{"compound": "fourfold vacancy beside Sn and Nb in polar HfO2 at Δμ(O) = −3 eV", "method": "r2SCAN (Freysoldt)", "thermal trap depth of the first electron [eV]": 2.87, "optical trap depth of the first electron [eV]": 4.17, "effective correlation energy U_eff [eV]": -0.337, "E_bind [eV]": -0.192}